Calculations on an intermediate of the gas-phase silylation Rh(acac)(cod) + SiH4 → Rh(SiH3)(cod) + Hacac (singlet, whose only reacting bonds are the old Rh-O and the new Rh-Si; Hacac: acetylacetone (enol), acac: acetylacetonate, cod: 1,5-cyclooctadiene) with ωB97X-D3(BJ) yield a molar entropy at 298 K and 1 bar referenced to the isolated reactants of -138.2 J/(mol K), a Rh···H separation in the additional bonding contact between the reactants of 1.56 angstrom, a Rh–H Mayer BO (additional inter-reactant bond) of 0.76 and a sum of Hirshfeld charges on the atoms of the first reactant of 0.19 e.

With ωB97X-D3(BJ), we obtain for an intermediate of the gas-phase silylation Mo(CH2CHCH2)Cp(CO)2 + Si2H6 → Mo(SiH3)Cp(CO)2 + SiH3CH2CHCH2 (singlet, whose only reacting bonds are the old Mo-C and the new Mo-Si, off the path) a molar entropy at 298 K and 1 bar referenced to the isolated reactants of -176.1 J/(mol K), a Mo···Si separation in the additional bonding contact between the reactants of 2.58 angstrom, a Mo–Si Mayer BO (additional inter-reactant bond) of 0.73, a C···Si separation in the additional bonding contact between the reactants of 2.95 angstrom, a C–Si Mayer BO (additional inter-reactant bond) of 0.13 and a sum of Hirshfeld charges on the atoms of the first reactant of 0.23 e.

Calculations on the product complex of the gas-phase reaction RuCp2 + SiH(NH2)3 → RuHCp + Si(NH2)3(cyclo[CHCHCHCHCH]) (singlet; second reactant: a molecular model of a hydride on nitride; surface modeled: silicon nitride) with ωB97X-D3(BJ) yield a molar entropy at 298 K and 1 bar referenced to the isolated reactants of -176.2 J/(mol K) and a sum of Hirshfeld charges on the atoms of the first reactant of 0.01 e.

Calculations on the product adduct of the vapor-phase abstraction step WF6 + SiCl3 → WF5 + SiCl3F (S = 1/2) with ωB97X-D3(BJ) yield a molar entropy at 298 K and 1 bar referenced to the isolated reactants of -140.7 J/(mol K), a sum of Hirshfeld charges on the atoms of the first reactant of -0.29 e and a fragment spin population of reactant 1 of 1.00.

With ωB97X-D3(BJ), we obtain for the reactant complex of the gas-phase reaction Mo(cyclo[CH2CHCHCHCHCHCH])(CO)2 + SiH3NHSiH3 → MoH(cyclo[CH2CHCHCHCHCHCH])(N(SiH3)2)(CO)2 (singlet; second reactant: a molecular model of an imide bridge; surface modeled: silicon nitride) a molar entropy at 298 K and 1 bar referenced to the isolated reactants of -205.8 J/(mol K), a Mo···Si separation in the additional bonding contact between the reactants of 2.51 angstrom, a Mo–Si Mayer BO (additional inter-reactant bond) of 0.68, a Mo···H separation in the additional bonding contact between the reactants of 1.72 angstrom, a Mo–H Mayer BO (additional inter-reactant bond) of 0.55 and a sum of Hirshfeld charges on the atoms of the first reactant of 0.24 e.

With ωB97X-D3(BJ), we obtain for the reactant complex of the gas-phase reaction Mo(MeCp)(CO)(NO) + HOSiH2OSiH2OH → MoH(OSiH2OSiH2OH)(MeCp)(CO)(NO) (singlet; second reactant: a molecular model of a pair of neighbouring silanols; surface modeled: silica) a molar entropy at 298 K and 1 bar referenced to the isolated reactants of -216.2 J/(mol K), a Mo···Si separation in the additional bonding contact between the reactants of 2.49 angstrom, a Mo–Si Mayer BO (additional inter-reactant bond) of 0.72, a Mo···H separation in the additional bonding contact between the reactants of 1.73 angstrom, a Mo–H Mayer BO (additional inter-reactant bond) of 0.61 and a sum of Hirshfeld charges on the atoms of the first reactant of 0.19 e.

With ωB97X-D3(BJ) (ωB97X-V for some structures), we obtain for the reactant complex of the gas-phase oxidative addition Ru(cymene) + H2O → RuH(cymene)(OH) (triplet; cymene: p-cymene) a molar entropy at 298 K and 1 bar referenced to the isolated reactants of -128.4 J/(mol K).

With ωB97X-D3(BJ), we obtain for the product adduct in the gas-phase ligand-exchange reaction of IrCl3 with AlH3 to give IrHCl2 and AlH2Cl (total spin 1) a molar entropy at 298 K and 1 bar referenced to the isolated reactants of -142.4 J/(mol K), an Ir···Al separation in the additional bonding contact between the reactants of 2.62 angstrom, an Ir–Al Mayer BO (additional inter-reactant bond) of 0.40, an Ir···H separation in the additional bonding contact between the reactants of 1.63 angstrom, an Ir–H Mayer BO (additional inter-reactant bond) of 0.61 and a Cl···Al separation in the additional bonding contact between the reactants of 2.23 angstrom.

With ωB97X-D3(BJ), we obtain for the reactant complex of the gas-phase oxidative addition Rh(EtCp)(CO) + HCl → RhH(EtCp)Cl(CO) (singlet state) a molar entropy at 298 K and 1 bar referenced to the isolated reactants of -135.6 J/(mol K) and a sum of Hirshfeld charges on the atoms of the first reactant of -0.16 e.

With ωB97X-D3(BJ), we obtain for the reactant adduct of the vapor-phase abstraction step TiBr4 + CH3 → TiBr3 + CH3Br (S = 1/2) a molar entropy at 298 K and 1 bar referenced to the isolated reactants of -122.0 J/(mol K), a Ti···C separation in the additional bonding contact between the reactants of 2.86 angstrom, a Ti–C Mayer BO (additional inter-reactant bond) of 0.25, a sum of Hirshfeld charges on the atoms of the first reactant of -0.09 e and a fragment spin population of reactant 1 of 0.20.

With ωB97X-D3(BJ), we obtain for the reactant complex of the gas-phase reaction HfCp2Cl2 + SiH3OH → Hf(OSiH3)CpCl2 + CpH (singlet; second reactant: a molecular model of a lone silanol, in its smallest model; surface modeled: silica) a molar entropy at 298 K and 1 bar referenced to the isolated reactants of -150.5 J/(mol K) and a sum of Hirshfeld charges on the atoms of the first reactant of 0.06 e.

Calculations on the reactant complex of the gas-phase ligand exchange SiH3N(CH3)2 + Al(C2H5)3 → SiH2(CH2CH3)(N(CH3)2) + AlH(C2H5)2 (singlet state) with ωB97X-D3(BJ) yield a molar entropy at 298 K and 1 bar referenced to the isolated reactants of -203.4 J/(mol K), a N···Al separation in the additional bonding contact between the reactants of 2.08 angstrom, a N–Al Mayer BO (additional inter-reactant bond) of 0.43 and a sum of Hirshfeld charges on the atoms of the first reactant of 0.31 e.

Calculations on the reactant complex of the gas-phase reaction HfCp2Cl2 + Si(OH)(NH2)3 → Hf(OSi(NH2)3)Cp2Cl + HCl (singlet; second reactant: a molecular model of a silanol on nitride; surface modeled: silicon nitride) with ωB97X-D3(BJ) yield a molar entropy at 298 K and 1 bar referenced to the isolated reactants of -182.0 J/(mol K) and a sum of Hirshfeld charges on the atoms of the first reactant of 0.01 e.

Calculations on the reactant complex for the gas-phase reaction of MoOCl4 with Si(NH2)(OSiH3)3 to form Mo(OSi(OSiH3)3)(NH2)Cl4 (singlet; second reactant: a molecular model of an amino group on oxide; surface modeled: silicon oxynitride) with ωB97X-D3(BJ) yield a molar entropy at 298 K and 1 bar referenced to the isolated reactants of -203.1 J/(mol K) and a sum of Hirshfeld charges on the atoms of the first reactant of -0.12 e.

Calculations on the reactant-side complex (gas-phase ligand exchange, PtCl2(CO)2 + SiH3N(CH3)2 → Pt(N(CH3)2)Cl(CO)2 + SiH3Cl) (singlet state) with ωB97X-D3(BJ) yield a molar entropy at 298 K and 1 bar referenced to the isolated reactants of -164.2 J/(mol K) and a sum of Hirshfeld charges on the atoms of the first reactant of 0.04 e.

With ωB97X-D3(BJ), we obtain for the product complex of the gas-phase ligand exchange Rh(CH2CHCH2)3 + SiH2Cl2 → Rh(CH2CHCH2)2Cl + SiH2ClCH2CHCH2 (singlet) a molar entropy at 298 K and 1 bar referenced to the isolated reactants of -181.3 J/(mol K) and a sum of Hirshfeld charges on the atoms of the first reactant of 0.33 e.